Simulation summary

Q: What does r2SCAN meta-GGA give for the barium titanium nitride BaTiN₂ (P4/nmm, tetragonal)?
A: The minimum anti-site pair energy is 4.73 eV.

Q: What does r2SCAN meta-GGA give for the thallium copper tantalum sulfide TlCu₂TaS₄ (Ama2, orthorhombic) (remark: another defect is cheaper)?
A: The minimum anti-site pair energy is 1.65 eV.

Q: What does r2SCAN meta-GGA give for the Dy-Cu-Sn compound Dy₃Cu₄Sn₄ (Immm, orthorhombic)?
A: The minimum anti-site pair energy is 1.32 eV.

Q: What does r2SCAN meta-GGA give for the gadolinium copper silicide GdCuSi₂ (Cmcm, orthorhombic)?
A: The minimum anti-site pair energy is 0.90 eV.

Q: What does r2SCAN meta-GGA give for the iron gallium silicide Fe₃GaSi₂ (P6/mmm, hexagonal)?
A: The minimum anti-site pair energy is 0.65 eV.

Q: What does r2SCAN meta-GGA give for the calcium aluminum silicide CaAl₂Si₂ (P3̄m1, trigonal)?
A: The minimum anti-site pair energy is 1.84 eV.

Task: estimate the r2SCAN meta-GGA result for the Au-Al compound Au₄Al (P2₁3, cubic).
Answer: minimum anti-site pair energy 0.71 eV

Q: What does r2SCAN meta-GGA give for the silver cadmium gallium telluride AgCdGaTe₃ (C222₁, orthorhombic) (elements: metals)?
A: The minimum anti-site pair energy is 0.18 eV.

Q: What does r2SCAN meta-GGA give for the titanium germanide Ti₂Ge (P6̄2m, hexagonal)?
A: The minimum anti-site pair energy is 3.89 eV.

Task: estimate the r2SCAN meta-GGA result for the Nb-Fe-Co compound Nb₂Fe₃Co (P6₃/mmc, hexagonal).
Answer: minimum anti-site pair energy -0.03 eV

Q: What does r2SCAN meta-GGA give for the thallium copper hafnium selenide TlCuHfSe₃ (Cmcm, orthorhombic)?
A: The minimum anti-site pair energy is 1.90 eV.

Task: estimate the r2SCAN meta-GGA result for layered hexagonal MgMoN₂.
Answer: minimum anti-site pair energy 5.75 eV

Q: What does r²SCAN+rVV10 give for Cu2MnTe3 (P21/m)?
A: The minimum anti-site pair energy is 0.71 eV.

Task: estimate the r2SCAN meta-GGA result for BiGeTe₃ (R3̄, rhombohedral) (elements: metals).
Answer: minimum anti-site pair energy 1.56 eV

Task: estimate the r2SCAN meta-GGA result for Ag₃AsS₄ (I4̄2m, tetragonal).
Answer: minimum anti-site pair energy 2.61 eV

Task: estimate the r2SCAN meta-GGA result for the scandium tantalum nitride ScTaN₂ (P6₃/mmc, hexagonal).
Answer: minimum anti-site pair energy 2.12 eV

Task: estimate the r2SCAN meta-GGA result for the hafnium manganese silicide HfMnSi (Pnma, orthorhombic).
Answer: minimum anti-site pair energy 2.81 eV

Task: estimate the r2SCAN meta-GGA result for Gd3Al (Pm-3m).
Answer: minimum anti-site pair energy 1.60 eV

Task: estimate the r2SCAN meta-GGA result for the Ca-Au-Sn compound CaAu₃Sn₂ (C2/m, monoclinic).
Answer: minimum anti-site pair energy 0.35 eV

Q: What does r2SCAN meta-GGA give for KLiS (P4/nmm)?
A: The minimum anti-site pair energy is 2.15 eV.

Q: What does r2SCAN meta-GGA give for the hafnium iron germanide Hf₄Fe₄Ge₇ (I4/mmm, tetragonal)?
A: The minimum anti-site pair energy is 2.63 eV.

Task: estimate the r²SCAN+rVV10 result for ordered Cd₀.₈Zn₀.₂Te (I4̄, tetragonal) (elements: metals).
Answer: minimum anti-site pair energy 0.05 eV

Task: estimate the r2SCAN meta-GGA result for Li2Ni3Zn4 (P-3m1).
Answer: minimum anti-site pair energy 0.14 eV

Task: estimate the r2SCAN meta-GGA result for MoNi5 (C2/m) (elements: metals).
Answer: minimum anti-site pair energy 0.38 eV